First-principles data

Task: estimate the ωB97M-V/SMD//B3LYP-D4 with no outer waters result for the monoanion [Pd(OH)₃(H₂O)]⁻ in water solution (square planar, spin multiplicity 1).
Answer: minimum Pd–OH Wiberg bond order 0.40, largest Pd–O(hydroxo) Wiberg bond index 0.48 and Pd–O(water) Wiberg bond order 0.21